DFT results

| crystal | space group | case | theory | result |
|---|---|---|---|---|
| Au$_{2}$SbAsS$_{4}$ | No. 1 | -3% (010) biaxial strain, out-of-plane dimension fixed | r2SCAN meta-GGA | lowest optical phonon at the zone centre (negative if imaginary) 36.83 cm⁻¹; mean electronic relative permittivity 8.665; long-wavelength refractive index (mean over directions) 2.944 |
| GaZn$_{2}$AuBa | No. 44 | pressurized to 2 GPa | GGA-PBEsol | density of states within about 0.2 eV of the Fermi level 0.529 states/eV per atom |
| Li2S | Pnma | - | r2SCAN+D3(BJ) | static dielectric constant 12.4 |
| WLuN$_{3}$ | No. 11 | - | PET-OMAD-S (machine-learned potential) | volume 14.2 Å³ per atom |
| BiLu$_{2}$SbO$_{6}$ | No. 146 | -0.5% (0001) biaxial strain | GGA-PBEsol | static dielectric constant 16.9 |
| In$_{2}$ZnHf | No. 123 | - | optB86b-vdW | lowest optical phonon at the zone centre (negative if imaginary) 99.85 cm⁻¹ |
| wolframite TaInO$_{4}$ | - | [100], [010] shear strain component = +6.75% | GGA-PBEsol | lowest optical phonon at the zone centre (negative if imaginary) 101.7 cm⁻¹; mean electronic relative permittivity 4.922; long-wavelength refractive index (mean over directions) 2.219 |
| ZrBaP$_{2}$ | No. 166 | - | DFT-LDA | density of states within about 0.2 eV of the Fermi level 0.203 states/eV per atom; mean Fermi velocity 5.488 10⁵ m/s |
| VIr2Ni2 | C2/m | - | HSE06 hybrid DFT | formation energy -0.21 eV per atom |
| Cd$_{3}$BeSe$_{2}$Te$_{2}$ | No. 35 | - | DFT-LDA | mean electron effective mass 0.10 electron masses |
| Na4H4TeSSe2 | Cm | - | PET-OMat-S+D3(BJ) (machine-learned potential) | shear modulus (Hill average) 7.97 GPa; Young's modulus (Hill average) 21.20 GPa; Poisson's ratio (Hill average) 0.330; longitudinal speed of sound in a polycrystal 3.232 km/s; transverse speed of sound in a polycrystal 1.627 km/s; elastic Debye temperature 203.5 K |
| Sb2OSeS | P1 | - | DFT-LDA | elastic Debye temperature 200.6 K |
| GaSnCu$_{2}$P$_{4}$ | No. 82 | in the Cu$_{2}$SnSiP$_{4}$ lattice | HSE06 hybrid DFT | calculated band gap 0.00 eV |
| AgPdO$_{2}$ | No. 47 | -1% (001) biaxial strain | HSE06 hybrid DFT | calculated band gap 0.00 eV |
| Ga3Al2N4P | Cm | - | HSE06 hybrid DFT | calculated smallest direct gap 1.469 eV |
| Pb$_{3}$S$_{2}$Se | No. 15 | -0.8% (001) biaxial strain | r2SCAN+rVV10 | volume 26.9 Å³ per atom |